Calculated properties

HSE06-D3(BJ)//r2SCAN+rVV10 predicts that the reaction O-H* + O-B(NMe2)2* → (O)2B(NMe2)* + HNMe2 (later ligand exchange; following O-H* + B(NMe2)3 → O-B(NMe2)2* + HNMe2; the grafted B is bonded to one O of the surface) on amorphous SiO2 with 4.1 OH per nm² (1.45 nm² cell) (remark: one patch of a glass that a learned potential made) has a lowest unoccupied level of the slab (after the step, with any gaseous product gone, relative to vacuum) of -1.66 eV.